Calculated properties

Cu2GaZn3 (P-4m2); MACE-MPA-0 (machine-learned potential); isotropic shear modulus μ (Hill approximation): 12.39 GPa; aggregate Young's modulus Y (VRH): 35.12 GPa; C11: 89.03 GPa; C12: 56.01 GPa; C13: 66.47 GPa; C33: 80.81 GPa
AgAlSSe (Pm); r²SCAN+D3(BJ); average volume per atom: 22 Å3/atom
HfTaNbC3 (P4mm); SOGGA; E_f: -0.8 eV atom⁻¹
Ag2ZnSiS2TeSe (P1); DFT-PBEsol; incompressibility: 61 GPa
MgYCo4 (F-43m); PET-OMat-S (machine-learned potential); average volume per atom: 14 Å3/atom
CaPtAs2O8 (C2/m), -1% biaxial strain in the (001) plane; DFT-HSE06; average volume per atom: 13 Å3/atom
BaTi2P2 (I4/mmm); DFT-r2SCAN; near-Fermi-level density of states (DOS, window half-width ≈ 0.2 eV): 0.793 states/eV per atom; Drude plasma energy ħω_p averaged over directions: 3.526 eV; ωp (basal plane): 3.672 eV; ωp ∥ c: 3.215 eV; direction-averaged ρλ: 14.73 10⁻¹⁶ Ω m²; basal-plane ρλ: 13.49 10⁻¹⁶ Ω m²
Be8SeO7 (P3m1); PET-OMAD-S (machine-learned potential); isotropic aggregate VS: 5.826 km/s; θD from the mean sound velocity: 960.9 K